Calculated properties

Within LDA, ordered Sn0.25Ge0.75S0.25Te0.5Se0.25 (P1) (remark: doubtful: it includes the strain energy of another functional's geometry) is found to have an energy of mixing from SnGe3STe3 and SnGe3SSe3 in the Pm structure of -3.161 meV/atom.